DFT results

GGA-PBE gives NbTi₃Si₄ [Pmmm, orthorhombic] (-0.75% (100) biaxial strain) an electronic density of states near the Fermi level (within about 0.2 eV) of 0.622 states/eV per atom, an E_strain of 1.241 meV/atom and a half-trace of the in-plane stress tensor (compression negative) of -1.569 GPa.
SevenNet-0 (machine-learned potential) gives titanium orthosilicate [Cmmm, orthorhombic] (+1.6% biaxial strain in (001), no Poisson relaxation) an E_strain of 6.928 meV/atom and a half-trace of the in-plane stress tensor (compression negative) of 7.104 GPa.